Computed values

Within LAK on r²SCAN geometries, an O atom (bonded to 1 In and 2 Ga; 3.48 Å from the defect) at interstitial H (charge +1; as a hydroxyl; nearest metals Ga at 2.5 Å, Ga at 2.7 Å, Ga at 2.7 Å, In at 2.7 Å and Ga at 3.3 Å) in amorphous In-Ga oxide (In:Ga = 1:2) (remark: such values missed their lab check; a learned potential made the glass) is found to have a ¹⁷O quadrupolar coupling constant C_Q of 4.88 MHz.